Calculated properties

Cs2Li4Br3Cl3 in I222 by DFT-r2SCAN → V/N 27.7 Å^3/atom
Pb2Sn2CGe3 in #25 by optB86b-vdW → calculated energy gap 0.00 eV
Ba2SSe in #166 by DFT-r2SCAN (remark: without LO-TO splitting) → top zone-centre optical mode 190 1/cm
Tl3BiTe4 (thallium bismuth telluride) in #139 by DFT-PBEsol → calculated energy gap 0.00 eV
NaRuF6 (sodium ruthenium fluoride) in #148, -1% biaxial strain parallel to (0001) by DFT (LDA) → largest local magnetic moment (spin contribution) 2.030 μB
Sc4Au6CuAg in I4mm by DFT-r2SCAN → a 4.981 Å, c 17.38 Å, density 11.81 g/cc, average nearest-neighbour interatomic distance 2.825 Å
AgCuHfSe3 (silver copper hafnium selenide) in #63 by DFT-r2SCAN → hole conductivity effective mass (directional harmonic mean) 0.441 m0
LiSrRhF6 (lithium strontium rhodium fluoride) in #149 by AM05 (remark: doubtful) → hole conductivity effective mass (directional harmonic mean) 7.001 m0
intermetallic Mo2W7 in #164 by DFT-PBEsol → near-Fermi-level density of states (DOS, window half-width ≈ 0.2 eV) 0.497 states/eV per atom, Hill-averaged shear modulus GH 155.4 GPa, Young's modulus (Voigt–Reuss–Hill average) 400.3 GPa, elastic tensor component C11 516.8 GPa, elastic tensor component C12 208.0 GPa, elastic tensor component C13 214.1 GPa
YSH in #187 by PET-OMat-S (machine-learned potential) → V/N 15.2 Å^3/atom
CsRbAgSb in Ama2, -1.5% biaxial strain in the (001) plane by DFT-PBEsol (remark: doubtful) → static εr 11.7
Ba3ZnO (barium zinc oxide) in #221 by DFT-HSE06 → Poisson's ratio (Voigt–Reuss–Hill average) 0.349, longitudinal wave velocity of the polycrystalline aggregate 2.973 km/s, aggregate shear-wave velocity VS 1.432 km/s, ΘD (elastic) 149.4 K
Hg4SiGe3Te4 in #156, -1.5% biaxial strain parallel to (0001) by DFT-PBEsol → min. optical phonon freq. at Γ (imag. as negative) 44.10 1/cm
Si3GeO8 in #47 by DFT-r2SCAN → calculated energy gap 4.95 eV
Tl2Cu2STe3 in #5 by MACE-MPA-0 (machine-learned potential) → formation energy from the elements -0.18 eV per atom
intermetallic TiZr in #11, in the TiTa lattice by MS1 (remark: doubtful) → Fermi velocity averaged over the Fermi surface 2.588 10⁵ m/s
intermetallic TaRh2Al in #123 by PET-OMAD-S (machine-learned potential) → V/N 14.3 Å^3/atom
PbSnSeTe in Amm2 by r2SCAN+rVV10 → longest Se bond length in the first coordination shell 2.674 Å
KNaCdO2 in C2/m by DFT-PBEsol (remark: doubtful) → average electronic part of the relative permittivity 3.988, long-wavelength refractive index n∞ averaged over polarisation directions 1.997
V2SiGe in #4 by DFT-PBEsol → V/N 13.4 Å^3/atom
intermetallic IrNi5 in #65 by r2SCAN+rVV10 → near-Fermi-level density of states (DOS, window half-width ≈ 0.2 eV) 1.144 states/eV per atom, spin polarization near the Fermi level -67.65 %, largest local magnetic moment (spin contribution) 0.856 μB
ZrSr2O3F2 in #129 by DFT-r2SCAN → average electronic part of the relative permittivity 3.084, long-wavelength refractive index n∞ averaged over polarisation directions 1.756, birefringence Δn (ne − no) -0.069
Zn3S2Te in #119 by DFT-PBEsol (remark: doubtful) → hole conductivity effective mass (directional harmonic mean) 0.268 m0
In2OTe2 in #109 by DFT-HSE06 → calculated energy gap 1.18 eV
Mg2HgZn5Se8 (magnesium mercury zinc selenide) in #156 by DFT-HSE06 → calculated energy gap 1.52 eV
zinc-blende CdTe in F-43m, +3.38% shear strain between [001] and [110] by DFT-r2SCAN (remark: doubtful) → static εr 10.8 [experiment: unstrained CdTe (zincblende, F-43m): static permittivity = 10.2 (300 K)]
BiInRb2BrCl5 in #1 by PET-MAD-S 1.6 (machine-learned potential) → formation energy from the elements -1.58 eV per atom
Rb2NaLiZn2O4 in Cm by DFT (LDA) (remark: doubtful: it includes the strain energy of another functional's geometry) → formation energy from the elements -1.61 eV per atom
AlGaB2N4 in #160, (0001)-plane biaxial strain: +1%, cell clamped out of plane by PET-OMAD-S (machine-learned potential) → strain energy Es 3.002 meV atom⁻¹, direction-averaged in-plane stress σip (positive for tension) 5.640 GPa
Ba2CaSnSe3S in Pm by optB88-vdW (remark: without LO-TO splitting) → top zone-centre optical mode 191 1/cm
Mg6TiO8 (magnesium titanium oxide) in #225 by DSH → calculated minimum direct energy gap 7.693 eV
PbCl2 (lead chloride) in #11, +0.5% biaxial strain parallel to (100) by DFT-r2SCAN → min. optical phonon freq. at Γ (imag. as negative) 38.55 1/cm